{"formula": "ZrN(100), starting from the clean surface, with 4.8 N per nm² each exchanged for 3 Cl", "case": "lateral cell area of 0.84 nm²", "xc": "r²SCAN+rVV10", "remark": "a rebuilt layer, which a real surface needn't reach; from a provisional projection", "average ICOHP of the Cl-Zr bonds for added Cl coordinated to 2 Zr [eV]": -3.38, "mean BO(Cl–Zr) by ICOBI, added Cl bonded to 2 Zr": 0.53}